Computed values

DFT-r2SCAN predicts that TaNbV3 in Cm, #8 (P = 9 GPa) (remark: without LO-TO splitting) has a top zone-centre optical mode of 244 cm-1. DFT-r2SCAN gives D019 WIr3 a ΔEf of -0.4 eV per atom. AM05 predicts that Zn2TeSe in Cm, #8 (remark: doubtful: it includes the strain energy of another functional's geometry) has a ΔEf of -0.4 eV per atom. mBEEF gives Cs2Sn2Cl5I in Amm2, #38 (-2% (001) biaxial strain) an energy relative to the unstrained structure of 5.880 meV per atom and a mean in-plane stress (negative in compression) of -1.177 GPa. DFT-HSE06 predicts that HfZrSe4 in C2/m, #12 has a theoretical direct gap Eg,dir of 1.047 eV. DFT-PBEsol gives TiVInC in P63mc, #186 a C33 of 262.3 GPa, a C44 of 104.8 GPa, a Poisson's ratio (Hill) of 0.225, a longitudinal wave speed cL in a polycrystal of 6.287 km s⁻¹, a polycrystalline shear wave velocity of 3.747 km s⁻¹ and a θD from elastic constants of 514.8 K. DFT-r2SCAN gives Ni2GaSi in P4/mmm, #123 a product of resistivity and electron mean free path in the ab plane of 9.459 10⁻¹⁶ Ω m² and a bulk resistivity × MFP, c direction of 16.46 10⁻¹⁶ Ω m². MEAM (force field) gives CSi3 in P-6m2, #187 (+2.25% (0001) biaxial strain) a lowest optical-branch frequency at the BZ center (negative for an imaginary mode) of -75.06 cm-1.